Computed values

1. Zr3WRu2Si3 (#38), +1.5% (100) biaxial strain: PBE cell volume per atom 17 Å³/atom
2. ordered Cd0.5Zn0.5S (#115): PBE crystallographic density D_x 4.392 g/cc, average nearest-neighbor distance ⟨d_NN⟩ 2.420 Å, lattice constant a 3.993 Å, c 5.736 Å, average S-site bond length (4 nearest neighbors) 2.461 Å